Within AM05, BiVSe4 [P-6m2] (+1% (0001) biaxial strain) is found to have an electronic density of states near the Fermi level (within about 0.2 eV) of 0.581 states/eV per atom, a DOS spin polarization near E_F of -16.70 % and a largest single-site spin moment (m_max) of 1.006 μB.
Within LDA, VNbSiN [R3m] (at 6 GPa) is found to have an electronic density of states near the Fermi level (within about 0.2 eV) of 0.970 states/eV per atom and a mean Fermi speed of 2.947 10⁵ m/s.
hexagonal NiSe [P63/mmc] (+2% biaxial strain in the (0001) plane, other dimensions held) was studied in PBE, where its electronic density of states near the Fermi level (within about 0.2 eV) equals 0.772 states/eV per atom, its E(ε) − E(0) equals 9.872 meV/atom and its mean in-plane stress σ_∥ (positive = tensile) equals 5.026 GPa.
SnPbGe2 [P-4m2] was studied in LDA (remark: doubtful), where its electronic density of states near the Fermi level (within about 0.2 eV) equals 0.065 states/eV per atom.
Within PBE, CuSn3 [P6_3/mmc] (remark: doubtful) is found to have an electronic density of states near the Fermi level (within about 0.2 eV) of 0.543 states/eV per atom.
Within r2SCAN, GeTaCSn [Pmm2] is found to have an electronic density of states near the Fermi level (within about 0.2 eV) of 0.525 states/eV per atom and a mean Fermi speed of 5.002 10⁵ m/s.
Within PBEsol, VTaC2 [P-6m2] is found to have an electronic density of states near the Fermi level (within about 0.2 eV) of 0.438 states/eV per atom, a mean Fermi speed of 4.282 10⁵ m/s, an isotropic shear modulus μ (Hill approximation) of 147.2 GPa, a Hill Young's modulus E_H of 383.3 GPa, an elastic constant C11 of 576.4 GPa and an elastic constant C12 of 187.2 GPa.
A two-dimensional structure of ordered ReS0.5Se1.5 was studied in rSCAN, where its electronic density of states near the Fermi level (within about 0.2 eV) equals 0.228 states/eV per atom.